Calculations on Sb substituting for Nb (site 3 of 4) in Ta3Nb4CN6 in I4mm (12.5% Sb) with DFT (r2SCAN) yield a density of electronic states g(E) within roughly 0.4 eV on either side of the Fermi level of 0.404 states/eV per atom.